Ni2B (space group #140) (reaction: uptake_S) was studied in the RPA on a reaction (on r2SCAN's orbitals), where its energy released on reaction with solid S (RPA) equals 0.67 eV per S atom.
NiTe2 (space group #166) (reaction: uptake_S) was studied in the RPA on a reaction (on r2SCAN's orbitals), where its energy released on reaction with solid S (RPA) equals 0.23 eV per S atom.